Benchmark for zinc-blende CdTe

Band gap. Calculations give 2.27 eV with mTASK, on the r²SCAN+rVV10 structure, 0.96 eV with r²SCAN with spin-orbit coupling, on the r²SCAN+rVV10 structure, 0.33 eV with rVV10, 1.51 eV with HSE06, 1.13 eV with mBEEF, 0.64 eV with PBEsol, 0.61 eV with LDA, 2.00 eV with PBEsol0, 1.39 eV with GW (G0W0@PBE), 1.73 eV with mBJ, 1.89 eV with evGW0, on the r²SCAN+rVV10 structure, 0.59 eV with PBE, 1.16 eV with GW (G0W0@LDA) and 1.23 eV with r²SCAN+D3(BJ). Measurements give 1.5 eV (zinc blende), 1.43 eV (zincblende, 298 K) and 1.44 eV (β, 300 K).

Transverse speed of sound. Calculations give 1.437 km/s with vdW-DF-cx, 1.585 km/s with AM05, 1.505 km/s with WC, 1.58 km/s with LDA, 1.467 km/s with revPBE+D3(BJ), 1.359 km/s with PET-MAD-S 1.6+D3(BJ) (machine-learned potential), 1.472 km/s with PBE+D3(BJ), 1.58 km/s with LDA+U, 1.486 km/s with optB86b-vdW, 1.561 km/s with PBE, 1.478 km/s with rev-vdW-DF2, 1.554 km/s with PBEsol, 1.362 km/s with MACE-MPA-0+D3(BJ) (machine-learned potential) and 1.583 km/s with r2SCAN. Experiment gives 1.7 km/s (zincblende, 300 K).

Shear modulus. Calculations give 15.3 GPa with PBE0, 12.4 GPa with PBEsol+D3(BJ), 14.8 GPa with r²SCANh, 11.9 GPa with rVV10, 13.1 GPa with BLYP, 13.36 GPa with PBE, 1.83 GPa with CHGNet 0.3.0+D3(BJ) (machine-learned potential), 10.53 GPa with MACE-MPA-0+D3(BJ) (machine-learned potential), 15 GPa with HSE06, 14.06 GPa with PBEsol, 15.09 GPa with LDA, 14.1 GPa with r2SCAN, 14.44 GPa with AM05 and 9.15 GPa with PET-MAD-S 1.6 (machine-learned potential). Measurements give 14 GPa (polycrystal, 298 K), 14.2 GPa and 13.9 GPa (polycrystal).